Simulation summary

Task: estimate the r²SCAN+rVV10 result for the etch step (*O)3SiF + H(g) → (*O)2SiHF + *O• (H• breaking the Si-O back bond, from the Si side) on amorphous SiO2 with 4.1 F/nm² (initial bond lengths at one Si site: Si–F 1.56 Å, Si–O 1.61, 1.62, 1.63 Å, cell area 1.45 nm²) (remark: one patch of a glass that a learned potential made; one site of one small amorphous model; the surface is metastable, as it has a lower form).
Answer: interatomic Si-H distance in the activated complex (bond made by the reaction) 1.52 Å, Si-O separation at the saddle point (bond broken in the reaction) 2.09 Å and lower bound for the TS imaginary mode (magnitude) 444 cm^-1

Task: estimate the r²SCAN+rVV10 result for the etch step (*Si)2SiCl2 + H(g) → (*Si)SiHCl2 + *Si• (H• breaking the Si-Si back bond; once the site has reacted with 1 Cl2) on Si(111) with a full layer of Cl, one on each top Si atom (cell area 1.15 nm²) (remark: an adsorbed atom starts beneath the surface; includes the strain of a crowded layer).
Answer: interatomic Si-H distance in the activated complex (bond made by the reaction) 2.69 Å, Si-Si distance at the transition state, a bond that the reaction breaks 2.43 Å and lower bound for the TS imaginary mode (magnitude) 273 cm^-1